Computed values

At the Tersoff (force field) level, GeSi (P-3m1, No. 164) shows a volume of 21.3 Å³/atom.